Computed values

With learned potential, on a structure that it relaxed and DFT didn't, we obtain for the (11-20) zinc oxide surface (R3m) a MLIP adsorption energy of OH (MLIP-relaxed structure) of 1.74 eV.